Formula; Space group; Functional; Formation energy from the elements [eV/atom]
As2Pb2O7; Fd-3m; PBE; -1.00